Computed values

We ran DFT-HSE06 on In2ZrTiF10 (Cm) (remark: doubtful: it includes the strain energy of another functional's geometry) and found that its energy of mixing from InTiF5 and InZrF5 in the Imm2 structure is -1.395 meV/atom.